First-principles data

Sc3.75As0.25C3 in I-43d, random alloy / DFT-r2SCAN / average volume per atom 13.3 Å^3/atom
Ga5Lu3O12 garnet, V_O / DFT-HSE06 (remark: further charges may be stable) / (2+/1+) charge transition level above the VBM 2.85 eV / (2+/1+) charge transition level below the CBM 2.36 eV / (1+/0) charge transition level above the VBM 2.96 eV / donor ionization energy (1+/0) 2.24 eV
Y2O2(SO4) in C2/c, (001) surface, ending in Y over O, from the bulk band edges / DFT-HSE06 / valence band maximum below the vacuum level 6.46 eV
Al2Ca2O5 in Fmmm, V_O, 8f (0.25, 0.25, 0.25) / r2SCAN with HSE06 band edges (remark: further charges may be stable) / (2+/1+) charge transition level above the VBM 2.94 eV / (2+/1+) charge transition level below the CBM 2.22 eV / (1+/0) charge transition level above the VBM 3.77 eV / donor ionization energy (1+/0) 1.39 eV
CdZn3S4 in P-43m, (100) surface, ending in half a plane of Zn over 2 S / DFT-r2SCAN / surface energy 0.70 J/m2
F6PdZr in R-3, (01-12) slab, top layer F, then 2 F, from the bulk band edges / DFT-r2SCAN / E_vac − E_CBM 5.85 eV
4H-SiC in P63mc, F on C's site next to N on C's site / DFT-HSE06 (remark: F_C–N_C(+4) may not be converged) / (4+/2+) charge transition level above the VBM 0.65 eV / (4+/2+) charge transition level below the CBM 2.49 eV
FIn in Pbcm / r2SCAN+rVV10 / energy above hull (E_hull) 36 meV/atom / crystal binding energy relative to isolated atoms 3.62 eV per atom / mass density 5.92 g/cm^3